DFT results

Within r2SCAN meta-GGA, ZrNbNi6 [Pmm2] is found to have a B<sub>0</sub> of 207 GPa.
Within r2SCAN+rVV10, CrBiSb<sub>14</sub>Te<sub>24</sub> [No. 8] is found to have a B<sub>0</sub> of 30 GPa.
MgFeC<sub>2</sub>O<sub>6</sub> [No. 148] was studied in r2SCAN+rVV10, where its B<sub>0</sub> equals 127 GPa.
InNi<sub>2</sub>La<sub>2</sub> [No. 55] was studied in r2SCAN meta-GGA, where its B<sub>0</sub> equals 65 GPa.
Within r2SCAN meta-GGA, Ni<sub>2</sub>Mg<sub>3</sub>La<sub>3</sub> [No. 12] is found to have a B<sub>0</sub> of 46 GPa.
Within r2SCAN+rVV10, BiAgPd<sub>2</sub> [No. 51] is found to have a B<sub>0</sub> of 127 GPa.
Within r2SCAN meta-GGA, Gd2S3-type yttrium(III) oxide is found to have a B<sub>0</sub> of 156 GPa. In the lab, Y2O3 (Ia-3) shows a bulk modulus of 145 GPa.
LaIr2Zn2 [I4/mmm] was studied in r2SCAN meta-GGA, where its B<sub>0</sub> equals 129 GPa.
Within r2SCAN+D4, GeS [Cmcm] is found to have a B<sub>0</sub> of 26 GPa. In experiments on GeS (alpha-SnS type, Pnma), the bulk modulus is 40.7 GPa.
Within r2SCAN meta-GGA, AlGaFe<sub>6</sub> [No. 65] is found to have a B<sub>0</sub> of 172 GPa.
Within r2SCAN meta-GGA, TiAgLiF<sub>6</sub> [No. 150] is found to have a B<sub>0</sub> of 43 GPa.
Within r2SCAN meta-GGA, Hf<sub>3</sub>Y<sub>5</sub>N<sub>8</sub> [No. 166] is found to have a B<sub>0</sub> of 209 GPa.
Within r2SCAN meta-GGA, ZnNd<sub>2</sub>Si<sub>3</sub> [No. 191] is found to have a B<sub>0</sub> of 93 GPa.
Within r2SCAN+U, Cu5V2O10 [P21/c] is found to have a B<sub>0</sub> of 58 GPa.
V<sub>6</sub>Cu<sub>7</sub>O<sub>19</sub> [No. 2] was studied in r2SCAN+U+rVV10, where its B<sub>0</sub> equals 139 GPa.
Within r2SCAN+rVV10, Zn<sub>15</sub>Ho<sub>2</sub>Li<sub>2</sub> [No. 166] is found to have a B<sub>0</sub> of 90 GPa.
Within r2SCAN meta-GGA, CdCaO<sub>2</sub> [No. 166] is found to have a B<sub>0</sub> of 131 GPa.
Within r2SCAN+rVV10, ReSbO<sub>6</sub> [No. 11] is found to have a B<sub>0</sub> of 82 GPa.
Within r2SCAN meta-GGA, Ta4In [C2/m] is found to have a B<sub>0</sub> of 176 GPa.
Within r2SCAN meta-GGA, TiZr<sub>2</sub>N [No. 166] is found to have a B<sub>0</sub> of 133 GPa.
BiSc6S3 [P21/m] was studied in r2SCAN meta-GGA, where its B<sub>0</sub> equals 80 GPa.
Al<sub>2</sub>SeS<sub>2</sub> [No. 9] was studied in r2SCAN+rVV10, where its B<sub>0</sub> equals 39 GPa.
Ti<sub>5</sub>CO<sub>2</sub>N<sub>2</sub> [No. 166] was studied in r2SCAN meta-GGA, where its B<sub>0</sub> equals 245 GPa.
Within r2SCAN meta-GGA, Ta2Ru3Cd [P4/mmm] is found to have a B<sub>0</sub> of 207 GPa.
Within r2SCAN meta-GGA, NiYB<sub>4</sub> [No. 139] is found to have a B<sub>0</sub> of 196 GPa.
AuAg<sub>2</sub>Mg [No. 139] was studied in r2SCAN meta-GGA, where its B<sub>0</sub> equals 101 GPa.
ZrScP<sub>2</sub> [No. 166] was studied in r2SCAN meta-GGA, where its B<sub>0</sub> equals 121 GPa.
TiMnGa2 [P4/mmm] was studied in r2SCAN meta-GGA, where its B<sub>0</sub> equals 105 GPa.
Within r2SCAN meta-GGA, Zr16FeSi7 [I422] is found to have a B<sub>0</sub> of 126 GPa.
Within r2SCAN+rVV10, Pb<sub>2</sub>Rb<sub>2</sub>Te<sub>3</sub> [No. 199] is found to have a B<sub>0</sub> of 16 GPa.
Within r2SCAN meta-GGA, Al<sub>2</sub>SeO<sub>6</sub> [No. 136] is found to have a B<sub>0</sub> of 232 GPa.
Y5SnS4 [I4/m] was studied in r2SCAN+rVV10, where its B<sub>0</sub> equals 87 GPa.